Relaxed structures from a DFT study of Si on Hf's site near the interface of orthorhombic Hf0.5Zr0.5O2(100) on amorphous SiO2

They can include metastable forms and reference structures, such as a clean host or a free molecule. Learned potentials proposed many of the starting structures, and made any amorphous part.

A periodic cell (Hf24O174Si38Zr25, charge -2), relaxed in r2SCAN:
261
Lattice="11.3069 0 0 0.0483 11.343 0 0 0 25.8547" pbc="T T T"
O 9.72 8 0.01
O 11.2 10.261 0.039
O 2.906 6.013 0.13
O 6.763 1.082 0.167
O 9.342 1.874 0.247
O 4.951 7.679 0.234
O 7.287 8.865 0.246
O 4.932 4.159 0.341
O 0.387 6.803 0.303
O 2.46 10.916 0.355
Zr 9.144 4.122 0.92
Zr 2.412 1.846 0.962
Hf 1.137 5.015 1.005
Hf 3.568 9.307 1.094
Zr 11.318 8.609 1.224
Hf 5.917 2.792 1.307
Zr 4.66 5.85 1.298
Zr 6.838 10.706 1.303
Hf 10.485 0.619 1.442
Hf 8.255 7.413 1.392
O 4.252 1.62 1.748
O 10.96 3.701 1.818
O 6.62 6.229 1.802
O 8.796 10.789 1.765
O 1.893 8.425 1.876
O 7.694 3.298 2.281
O 0.958 1.092 2.45
O 5.312 10.061 2.398
O 2.063 3.393 2.476
O 3.163 5.56 2.602
O 8.933 5.615 2.559
O 9.916 7.948 2.569
O 4.172 7.895 2.687
O 11.04 10.251 2.686
O 6.445 1.031 2.78
O 5.306 4.086 2.938
O 0.706 6.146 2.911
O 7.49 8.702 2.95
O 3.006 10.714 2.963
O 9.824 1.657 3.088
Zr 4.547 0.489 3.6
Zr 0.289 2.879 3.649
Zr 7.087 5.164 3.615
Zr 2.441 7.309 3.661
Zr 9.249 9.727 3.752
Hf 7.982 1.83 3.967
Hf 3.492 4.051 4
Hf 10.314 6.322 4.037
Hf 5.675 8.605 4.003
Hf 1.261 10.903 3.993
O 3.525 1.996 4.453
O 10.41 4.292 4.543
O 5.845 6.547 4.466
O 1.294 8.838 4.489
O 8.05 11.146 4.546
O 7.566 3.619 4.786
O 0.566 1.304 5.039
O 5.123 10.414 5.04
O 2.896 5.745 5.09
O 9.613 8.124 5.057
O 1.74 3.553 5.246
O 8.506 5.883 5.217
O 10.736 10.427 5.244
O 3.976 8.095 5.286
O 6.256 1.574 5.515
O 0.319 6.583 5.645
O 9.216 2.004 5.709
O 4.941 4.083 5.722
O 7.007 8.844 5.662
O 2.561 11.119 5.662
Zr 2.365 1.807 6.328
Zr 9.023 4.034 6.27
Zr 4.594 6.323 6.35
Zr 0.083 8.665 6.278
Zr 6.87 10.969 6.374
Si 5.709 2.83 6.526
Hf 10.372 0.639 6.615
Hf 1.322 5.118 6.645
Hf 8.117 7.446 6.595
Hf 3.646 9.677 6.626
O 10.947 3.976 7.141
O 6.455 6.328 7.1
O 1.939 8.606 7.142
O 8.75 10.809 7.14
O 4.398 1.98 7.199
O 7.117 3.353 7.364
O 0.813 1.121 7.601
O 3.064 5.677 7.644
O 9.892 7.887 7.635
O 5.362 10.194 7.661
O 11.051 10.194 7.83
O 8.748 5.511 7.851
O 4.285 7.941 7.881
O 2.004 3.368 7.956
O 6.657 0.873 8.132
O 0.713 6.266 8.328
O 7.51 8.589 8.33
O 3.058 11.005 8.285
O 9.668 1.89 8.358
O 5.101 4.271 8.481
Zr 0.155 2.902 8.935
Zr 6.831 5.224 8.87
Zr 2.481 7.417 8.868
Zr 9.204 9.742 8.895
Zr 4.783 0.658 8.984
Hf 1.225 10.841 9.14
Hf 10.162 6.391 9.172
Hf 5.7 8.732 9.304
Hf 7.894 1.883 9.382
Hf 3.395 4.028 9.383
O 5.738 6.683 9.739
O 1.23 8.789 9.655
O 10.316 4.362 9.848
O 3.532 1.984 10.002
O 0.588 1.221 10.107
O 8.382 11.308 10.068
O 9.594 8.151 10.236
O 7.288 3.694 10.334
O 2.719 5.829 10.276
O 5.141 10.474 10.301
O 8.396 5.984 10.42
O 10.73 10.383 10.374
O 3.885 8.226 10.578
O 6.189 1.453 10.725
O 1.557 3.554 10.666
O 11.32 6.569 10.995
O 7.045 8.993 10.958
O 4.645 4.304 11.127
O 2.284 10.861 11.093
O 9.145 2.226 11.177
Zr 0.132 8.675 11.425
Zr 2.156 1.58 11.516
Zr 9.016 4.285 11.478
Zr 4.454 6.42 11.462
Hf 9.965 0.419 11.666
Hf 8.238 7.567 11.824
Zr 6.738 10.964 11.755
Hf 1.214 5.285 11.853
Hf 5.878 3.052 12.149
O 6.39 6.394 12.188
O 1.821 8.267 12.318
Hf 3.352 9.533 12.278
O 10.839 4.029 12.535
O 0.242 1.504 12.625
O 8.457 11.155 12.672
O 2.986 5.837 12.855
O 9.884 8.206 12.889
O 3.435 1.009 13.004
O 8.785 5.835 13.013
O 10.975 10.36 12.954
O 5.145 10.406 13.135
O 6.055 1.292 13.226
O 7.427 3.842 13.243
O 4.615 7.764 13.209
O 1.872 3.307 13.295
Si 0.257 2.898 13.408
O 7.288 8.332 13.537
O 4.52 3.436 13.646
Si 6.111 7.277 13.584
Si 4.748 0.519 13.821
O 0.768 5.896 13.788
Si 10.332 9.308 14.009
Si 7.809 5.187 14.146
O 2.703 9.898 14.178
Si 2.248 6.157 14.33
Si 3.129 3.54 14.408
O 6.503 6.071 14.65
O 0.29 8.76 14.847
O 11.035 2.724 14.883
O 9.199 9.621 15.134
O 2.85 4.92 15.201
O 2.516 7.471 15.213
Si 1.871 8.963 15.171
O 4.7 0.669 15.458
O 2.819 2.39 15.521
O 8.687 4.982 15.497
O 0.353 0.307 15.969
Si 11.067 1.786 16.186
Si 4.059 1.846 16.393
O 9.518 7.359 16.463
O 9.513 1.595 16.596
O 5.04 3.15 16.573
Si 9.219 8.953 16.617
Si 9.405 5.769 16.722
O 1.788 9.576 16.704
O 10.803 5.018 17.063
Si 0.543 10.51 17.138
O 0.546 2.635 17.322
O 7.49 3.064 17.353
O 7.792 9.15 17.425
O 10.446 9.698 17.401
Si 6.028 3.569 17.777
O 3.634 1.422 17.911
Si 8.708 2.166 17.866
Si 11.089 3.814 18.123
O 8.628 5.563 18.114
O 6.086 5.146 18.178
O 0.784 0.022 18.493
O 8.114 0.911 18.678
O 9.741 3.094 18.718
Si 7.093 8.909 18.892
Si 7.338 5.799 19.016
O 5.561 2.732 19.08
O 5.482 9.066 19.187
O 0.677 4.335 19.338
O 7.318 7.373 19.299
Si 4.238 1.849 19.37
O 1.304 6.909 19.68
O 7.818 9.935 19.912
Si 8.461 0.045 19.991
O 0.608 9.392 20.041
Si 0.332 10.965 19.976
O 4.686 0.52 20.146
O 10.081 11.228 20.154
O 3.299 2.665 20.428
O 7.484 5.055 20.436
Si 1.18 5.445 20.368
O 3.119 8.719 20.428
Si 1.576 8.243 20.566
Si 4.725 8.794 20.621
O 2.65 5.108 20.916
O 1.016 0.459 21.129
O 5.094 4.369 21.228
O 7.949 0.876 21.25
O 5.248 7.448 21.355
Si 3.579 3.92 21.456
Si 4.687 0.16 21.732
Si 6.601 4.614 21.716
O 0.197 5.541 21.654
O 5.101 9.94 21.709
O 1.068 7.965 22.08
O 7.238 3.248 22.272
O 3.261 0.392 22.387
Si 7.237 1.651 22.441
Si 1.694 0.664 22.573
O 5.732 1.076 22.552
O 6.535 5.773 22.846
Si 0.472 6.639 22.828
Si 5.502 7.028 22.909
O 3.377 3.698 23.047
O 1.412 2.152 23.145
O 4.116 6.685 23.637
O 10.425 6.794 23.68
O 1.207 10.93 23.665
O 8.099 1.345 23.774
O 1.653 6.224 23.824
O 6.198 8.228 23.761
Si 2.517 2.863 24.155
Si 2.851 6.962 24.656
O 3.321 1.731 24.951
O 2.681 8.491 25.135
Si 7.959 1.901 25.268
Si 10.232 6.456 25.278
Si 5.895 8.702 25.267
Si 1.146 11.092 25.263
O 7.484 3.416 25.536
O 1.894 3.592 25.512
O 10.736 4.821 25.516
O 5.224 10.13 25.63
O 0.602 1.223 25.767
O 8.675 5.914 25.797

A periodic cell (Hf24O174Si38Zr25, charge -2), relaxed in r2SCAN:
261
Lattice="11.3069 0 0 0.0483 11.343 0 0 0 25.8547" pbc="T T T"
O 11.195 10.262 0.017
O 6.725 1.069 0.058
O 9.31 1.856 0.241
O 2.869 6.012 0.15
O 4.917 7.659 0.228
O 7.255 8.829 0.25
O 0.353 6.785 0.301
O 4.902 4.16 0.351
O 2.45 10.933 0.37
Zr 9.109 4.111 0.91
Zr 2.416 1.835 0.98
Hf 1.091 4.987 0.977
Hf 3.563 9.346 1.136
Zr 11.306 8.604 1.192
Zr 6.847 10.721 1.236
Hf 5.911 2.784 1.277
Zr 4.639 5.853 1.302
Hf 10.467 0.608 1.431
Hf 8.24 7.397 1.4
O 8.809 10.718 1.701
O 4.26 1.61 1.762
O 10.914 3.679 1.799
O 6.596 6.211 1.809
O 1.872 8.435 1.871
O 7.659 3.323 2.271
O 0.949 1.081 2.436
O 5.364 10.081 2.407
O 2.013 3.407 2.452
O 6.528 1.02 2.613
O 3.183 5.572 2.641
O 8.909 5.601 2.557
O 9.932 7.914 2.552
O 4.166 7.91 2.673
O 11.052 10.238 2.674
O 0.689 6.116 2.916
O 5.276 4.025 2.986
O 7.505 8.623 2.985
O 3.036 10.694 2.988
O 9.79 1.627 3.078
Zr 4.697 0.539 3.636
Zr 0.234 2.861 3.632
Zr 7.072 5.12 3.614
Zr 2.425 7.315 3.638
Zr 9.291 9.68 3.727
Hf 7.923 1.792 3.982
Hf 3.421 4.06 4.012
Hf 10.295 6.279 4.038
Hf 5.669 8.574 3.986
Hf 1.295 10.884 3.964
O 3.472 1.968 4.421
O 10.376 4.26 4.531
O 5.787 6.496 4.469
O 1.268 8.8 4.486
O 8.148 11.076 4.515
O 7.55 3.584 4.796
O 0.506 1.279 5.004
O 5.028 10.31 5.027
O 6.164 1.199 5.109
O 2.721 5.807 5.106
O 9.581 8.099 5.063
O 1.673 3.538 5.245
O 8.45 5.866 5.222
O 3.932 8.062 5.273
O 10.75 10.374 5.26
O 0.2 6.544 5.711
O 6.943 8.823 5.679
O 2.492 11.094 5.702
O 9.128 1.974 5.788
O 4.518 4.224 5.825
Zr 2.316 1.8 6.277
Zr 8.951 4.024 6.323
Zr 4.557 6.344 6.306
Zr 0.086 8.641 6.272
Zr 6.831 10.992 6.27
Hf 10.361 0.617 6.605
Hf 8.121 7.46 6.594
Hf 3.662 9.679 6.604
Hf 1.317 5.115 6.658
Si 5.442 3.136 6.824
O 6.404 6.261 7.125
O 1.933 8.577 7.137
O 8.697 10.783 7.14
O 4.173 1.921 7.206
O 10.883 3.965 7.163
O 0.839 1.129 7.564
O 9.903 7.992 7.649
O 5.393 10.237 7.636
O 3.101 5.669 7.705
O 8.752 5.785 7.833
O 11.073 10.217 7.822
O 4.271 7.985 7.887
O 1.944 3.406 7.965
O 6.622 1.024 8.066
O 8.012 3.482 8.115
O 0.728 6.285 8.339
O 3.086 10.893 8.336
O 5.197 3.981 8.414
O 7.52 8.586 8.362
O 9.819 1.589 8.486
Zr 4.811 0.66 8.946
Zr 0.11 2.881 8.937
Zr 6.976 5.19 8.892
Zr 2.494 7.436 8.881
Zr 9.241 9.777 8.873
Hf 1.246 10.854 9.124
Hf 10.19 6.453 9.178
Hf 5.712 8.704 9.294
Hf 7.924 1.925 9.384
Hf 3.362 4.05 9.38
O 5.701 6.612 9.718
O 1.23 8.793 9.662
O 10.339 4.4 9.856
O 3.564 1.993 10.007
O 0.711 1.237 10.082
O 8.336 11.237 10.086
O 2.705 5.85 10.279
O 9.592 8.193 10.252
O 5.176 10.475 10.252
O 8.412 5.993 10.408
O 10.758 10.416 10.366
O 7.228 3.745 10.56
O 3.884 8.22 10.578
O 6.194 1.463 10.672
O 1.606 3.567 10.661
O 11.313 6.597 11.022
O 6.985 8.94 11
O 4.612 4.306 11.083
O 2.304 10.849 11.128
O 9.189 2.236 11.155
Zr 0.139 8.703 11.443
Zr 2.205 1.574 11.503
Zr 9.029 4.299 11.503
Zr 4.47 6.411 11.455
Hf 9.95 0.414 11.668
Zr 6.749 10.968 11.708
Hf 8.237 7.57 11.845
Hf 1.214 5.297 11.855
Hf 5.901 3.073 12.134
O 6.394 6.369 12.197
O 1.816 8.27 12.334
Hf 3.363 9.515 12.307
O 10.863 4.021 12.531
O 0.265 1.496 12.59
O 8.456 11.148 12.675
O 2.985 5.843 12.852
O 9.891 8.205 12.9
O 3.469 1.033 13.006
O 8.78 5.822 13.022
O 10.969 10.36 12.958
O 5.157 10.409 13.118
O 6.085 1.291 13.177
O 4.626 7.754 13.215
O 1.896 3.297 13.281
O 7.449 3.807 13.309
Si 0.285 2.882 13.389
O 4.538 3.47 13.633
Si 6.116 7.25 13.598
O 7.304 8.296 13.566
Si 4.788 0.528 13.803
O 0.77 5.894 13.79
Si 10.33 9.308 14.022
Si 7.815 5.165 14.174
O 2.712 9.895 14.197
Si 2.25 6.156 14.331
Si 3.148 3.544 14.399
O 6.501 6.046 14.665
O 11.068 2.71 14.862
O 0.293 8.768 14.856
O 9.196 9.62 15.143
O 2.85 4.916 15.198
O 2.514 7.468 15.22
Si 1.873 8.962 15.188
O 4.75 0.687 15.44
O 2.849 2.386 15.508
O 8.705 4.996 15.52
O 0.367 0.303 15.969
Si 11.088 1.787 16.175
Si 4.092 1.851 16.382
O 9.527 7.368 16.487
O 9.528 1.611 16.563
O 5.058 3.164 16.572
Si 9.215 8.959 16.63
Si 9.421 5.778 16.746
O 1.785 9.571 16.721
O 10.821 5.025 17.077
Si 0.542 10.514 17.147
O 0.564 2.639 17.308
O 7.505 3.064 17.349
O 7.786 9.154 17.43
O 10.44 9.711 17.407
Si 8.725 2.159 17.843
Si 6.047 3.574 17.779
O 3.665 1.416 17.897
Si 11.102 3.808 18.123
O 8.651 5.564 18.141
O 6.108 5.149 18.184
O 0.771 0.034 18.499
O 8.149 0.881 18.63
O 9.756 3.078 18.707
Si 7.084 8.911 18.897
Si 7.352 5.805 19.032
O 5.58 2.73 19.077
O 5.471 9.051 19.185
O 0.681 4.315 19.349
O 7.327 7.38 19.307
Si 4.256 1.846 19.362
O 1.295 6.893 19.681
O 7.798 9.948 19.914
Si 8.463 0.048 19.972
O 0.606 9.382 20.017
Si 0.328 10.956 19.981
O 4.703 0.518 20.141
O 10.076 11.208 20.177
O 3.309 2.661 20.414
Si 1.173 5.432 20.378
O 3.106 8.708 20.425
O 7.486 5.07 20.457
Si 1.563 8.232 20.561
Si 4.711 8.781 20.619
O 2.641 5.097 20.929
O 1.023 0.441 21.131
O 7.941 0.929 21.191
O 5.088 4.376 21.211
O 5.226 7.434 21.356
Si 3.58 3.911 21.452
Si 4.698 0.153 21.726
Si 6.586 4.624 21.724
O 0.188 5.532 21.66
O 5.091 9.929 21.701
O 1.043 7.962 22.072
O 7.216 3.258 22.281
O 3.275 0.402 22.379
Si 7.246 1.66 22.417
O 5.755 1.052 22.549
Si 1.706 0.659 22.571
Si 0.454 6.638 22.83
O 6.503 5.771 22.862
Si 5.468 7.024 22.916
O 3.39 3.68 23.045
O 1.419 2.147 23.14
O 4.081 6.691 23.647
O 8.143 1.359 23.727
O 10.399 6.788 23.671
O 1.228 10.928 23.666
O 1.628 6.238 23.837
O 6.166 8.229 23.758
Si 2.52 2.855 24.156
Si 2.824 6.975 24.681
O 3.321 1.728 24.962
Si 7.95 1.895 25.225
O 2.65 8.503 25.158
Si 10.2 6.448 25.269
Si 5.864 8.68 25.271
Si 1.144 11.1 25.262
O 7.469 3.407 25.512
O 1.883 3.586 25.501
O 10.707 4.807 25.496
O 5.202 10.113 25.635
O 0.593 1.228 25.765
O 8.65 5.902 25.794
O 9.693 7.993 25.852

A periodic cell (Hf24O174Si38Zr25, charge -1, net moment 1 μB), relaxed in r2SCAN:
261
Lattice="11.3069 0 0 0.0483 11.343 0 0 0 25.8547" pbc="T T T"
O 9.709 7.983 0.004
O 11.188 10.25 0.043
O 2.898 6.002 0.113
O 6.753 1.074 0.173
O 4.939 7.676 0.238
O 9.331 1.868 0.252
O 4.922 4.145 0.335
O 0.375 6.783 0.306
O 7.275 8.857 0.254
O 2.447 10.903 0.349
Zr 2.407 1.823 0.949
Zr 9.141 4.107 0.921
Hf 1.137 4.996 0.992
Hf 3.553 9.29 1.078
Zr 11.305 8.589 1.217
Hf 5.911 2.785 1.302
Zr 4.644 5.835 1.283
Zr 6.817 10.697 1.295
Hf 10.471 0.607 1.435
Hf 8.242 7.399 1.384
O 4.249 1.604 1.744
O 10.95 3.705 1.835
O 6.603 6.223 1.807
O 8.771 10.781 1.771
O 1.882 8.414 1.873
O 7.684 3.291 2.288
O 0.936 1.08 2.448
O 5.299 10.049 2.397
O 2.06 3.364 2.461
O 3.134 5.538 2.575
O 8.911 5.607 2.572
O 9.896 7.937 2.563
O 4.162 7.88 2.699
O 11.005 10.233 2.684
O 6.435 1.024 2.794
O 5.296 4.083 2.932
O 0.695 6.138 2.917
O 7.478 8.687 2.961
O 2.991 10.71 2.966
O 9.809 1.645 3.09
Zr 4.532 0.48 3.589
Zr 7.066 5.156 3.614
Zr 2.432 7.282 3.65
Zr 0.299 2.863 3.655
Zr 9.226 9.716 3.743
Hf 7.981 1.833 3.959
Hf 3.471 4.029 3.989
Hf 10.303 6.309 4.026
Hf 5.659 8.591 4.005
Hf 1.231 10.881 3.976
O 3.539 1.979 4.459
O 5.856 6.546 4.487
O 1.252 8.785 4.469
O 10.396 4.282 4.554
O 8.047 11.149 4.559
O 7.561 3.616 4.793
O 0.527 1.279 5.036
O 9.607 8.109 5.048
O 5.109 10.405 5.041
O 2.92 5.731 5.066
O 1.729 3.547 5.202
O 8.495 5.879 5.234
O 3.988 8.074 5.322
O 10.708 10.394 5.253
O 6.244 1.578 5.558
O 9.192 2.012 5.728
O 4.967 4.107 5.713
O 0.3 6.569 5.656
O 7.022 8.883 5.663
O 2.419 10.987 5.664
Zr 9.024 4.045 6.266
Zr 0.102 8.649 6.261
Zr 2.411 1.706 6.358
Zr 4.61 6.276 6.378
Zr 6.874 10.988 6.371
Si 5.73 2.865 6.537
Hf 10.385 0.649 6.583
Hf 1.32 5.083 6.601
Hf 8.132 7.481 6.574
Hf 3.664 9.693 6.606
O 6.469 6.41 7.12
O 10.931 3.985 7.151
O 1.933 8.642 7.158
O 8.73 10.837 7.167
O 4.469 2.139 7.368
O 7.105 3.413 7.391
O 0.763 1.138 7.63
O 3.002 5.748 7.584
O 9.891 7.929 7.634
O 5.371 10.239 7.67
O 11.049 10.211 7.826
O 8.752 5.562 7.853
O 4.269 7.977 7.918
O 1.998 3.397 7.972
O 6.663 0.909 8.156
O 0.704 6.278 8.326
O 7.531 8.655 8.338
O 3.063 11.11 8.257
O 9.674 1.903 8.371
O 5.057 4.532 8.434
Zr 0.173 2.918 8.931
Zr 6.862 5.26 8.88
Zr 2.467 7.421 8.864
Zr 9.249 9.748 8.892
Zr 4.806 0.67 9.002
Hf 1.229 10.877 9.124
Hf 10.182 6.404 9.171
Hf 5.713 8.745 9.31
Hf 7.932 1.881 9.397
Hf 3.415 4.027 9.366
O 1.252 8.821 9.651
O 5.808 6.74 9.77
O 10.332 4.378 9.854
O 0.618 1.243 10.11
O 3.582 2.015 10.051
O 8.399 11.303 10.082
O 2.748 5.826 10.246
O 9.611 8.17 10.23
O 7.326 3.704 10.294
O 5.136 10.488 10.309
O 8.414 6 10.427
O 10.754 10.404 10.37
O 3.888 8.226 10.576
O 6.201 1.467 10.72
O 1.584 3.557 10.67
O 0.037 6.587 10.989
O 7.048 9.014 10.978
O 4.693 4.318 11.098
O 2.298 10.879 11.088
O 9.152 2.23 11.196
Zr 0.149 8.691 11.431
Zr 2.169 1.581 11.523
Zr 9.03 4.298 11.485
Zr 4.478 6.429 11.454
Hf 9.973 0.421 11.683
Hf 1.227 5.29 11.849
Hf 8.24 7.579 11.834
Zr 6.75 10.972 11.77
Hf 5.881 3.057 12.164
O 6.402 6.393 12.199
O 1.833 8.28 12.309
Hf 3.371 9.538 12.282
O 10.853 4.033 12.528
O 0.26 1.507 12.619
O 8.465 11.165 12.687
O 3.001 5.844 12.835
O 9.896 8.208 12.88
O 3.451 1.016 12.998
O 8.795 5.835 13.014
O 10.979 10.357 12.952
O 5.159 10.409 13.139
O 6.063 1.294 13.229
O 7.435 3.848 13.232
O 4.627 7.77 13.201
O 1.88 3.306 13.294
Si 0.264 2.902 13.41
O 7.298 8.33 13.545
O 4.519 3.442 13.629
Si 6.119 7.276 13.595
Si 4.758 0.52 13.831
O 0.788 5.899 13.774
Si 10.341 9.301 14.016
Si 7.819 5.188 14.154
O 2.711 9.904 14.167
Si 2.268 6.165 14.32
Si 3.135 3.541 14.412
O 6.51 6.068 14.656
O 0.307 8.75 14.832
O 11.026 2.717 14.873
O 9.207 9.61 15.133
O 2.868 4.928 15.189
O 2.539 7.48 15.196
Si 1.884 8.969 15.169
O 4.701 0.67 15.462
O 2.826 2.389 15.516
O 8.697 4.974 15.496
O 0.347 0.301 15.958
Si 11.059 1.779 16.183
Si 4.059 1.846 16.403
O 9.518 7.351 16.458
O 9.507 1.591 16.59
O 5.039 3.149 16.574
Si 9.221 8.945 16.622
Si 9.409 5.763 16.73
O 1.795 9.583 16.695
O 10.808 5.014 17.065
Si 0.544 10.511 17.135
O 0.547 2.63 17.308
O 7.488 3.058 17.355
O 7.795 9.145 17.424
O 10.455 9.687 17.394
Si 6.027 3.563 17.784
O 3.626 1.42 17.913
Si 8.707 2.159 17.866
Si 11.093 3.805 18.121
O 8.627 5.552 18.115
O 6.085 5.139 18.184
O 0.779 0.026 18.485
O 8.117 0.903 18.678
O 9.745 3.085 18.713
Si 7.092 8.902 18.893
Si 7.339 5.793 19.021
O 5.556 2.72 19.081
O 5.479 9.054 19.183
O 0.688 4.318 19.334
O 7.324 7.368 19.297
Si 4.231 1.841 19.375
O 1.3 6.896 19.674
O 7.812 9.93 19.912
Si 8.462 0.036 19.991
O 0.619 9.385 20.019
Si 0.333 10.957 19.969
O 4.672 0.507 20.145
O 10.081 11.21 20.15
O 3.295 2.658 20.433
O 7.483 5.049 20.442
Si 1.178 5.433 20.364
O 3.119 8.698 20.432
Si 1.572 8.231 20.558
Si 4.725 8.781 20.617
O 2.646 5.103 20.924
O 1.018 0.448 21.124
O 5.092 4.361 21.23
O 7.956 0.869 21.252
O 5.256 7.436 21.35
Si 3.577 3.915 21.456
O 0.187 5.529 21.645
Si 4.682 0.145 21.73
Si 6.599 4.604 21.719
O 5.098 9.926 21.707
O 1.048 7.958 22.07
O 7.236 3.238 22.277
O 3.259 0.374 22.396
Si 7.234 1.641 22.436
O 5.73 1.064 22.546
Si 1.692 0.648 22.568
Si 0.456 6.63 22.815
O 6.53 5.76 22.854
Si 5.501 7.017 22.903
O 1.409 2.135 23.146
O 3.373 3.691 23.05
O 4.109 6.686 23.63
O 10.413 6.775 23.677
O 1.195 10.916 23.661
O 8.088 1.333 23.777
O 1.638 6.22 23.815
O 6.197 8.215 23.764
Si 2.512 2.851 24.147
Si 2.839 6.954 24.639
O 3.316 1.721 24.953
O 2.669 8.48 25.134
Si 7.948 1.892 25.266
Si 10.223 6.436 25.272
Si 5.887 8.692 25.263
Si 1.131 11.078 25.256
O 7.472 3.405 25.546
O 1.884 3.575 25.51
O 10.726 4.8 25.514
O 5.219 10.122 25.628
O 0.589 1.209 25.767
O 8.667 5.896 25.807
